Calculated properties

## Cs2MnRhS4 (space group C2/c)
r2SCAN+rVV10 results
minimum manganese–sulfur bond distance d_min: 2.21 Å
minimum rhodium–sulfur bond distance d_min: 2.26 Å
minimum cesium–sulfur bond distance d_min: 3.43 Å

## Ca2Rh2Zn3Ga (space group Cm)
r2SCAN results
minimum rhodium–gallium bond distance d_min: 2.47 Å
minimum rhodium–zinc bond distance d_min: 2.51 Å
minimum calcium–rhodium bond distance d_min: 3.00 Å

## Sr2ZrTaO6 (space group #12)
r2SCAN results
minimum tantalum–oxygen bond distance d_min: 2.01 Å
minimum zirconium–oxygen bond distance d_min: 2.10 Å
minimum strontium–oxygen bond distance d_min: 2.57 Å

## C9H18F3O3STe2 (space group #2)
r2SCAN+rVV10 results
minimum carbon–hydrogen bond distance d_min: 1.09 Å
minimum carbon–fluorine bond distance d_min: 1.34 Å
minimum oxygen–sulfur bond distance d_min: 1.45 Å
minimum carbon–tellurium bond distance d_min: 2.17 Å